When the (10-10) surface of CrRh5 (P-62m) (d_slab = 4.0 Å) is calculated with r2SCAN+rVV10, the specific surface energy is 2.89 J/m².